First-principles data

Q: What does r2SCAN give for Cu2NbO4F in C2?
A: The mean atomic volume is 13 Å^3/atom.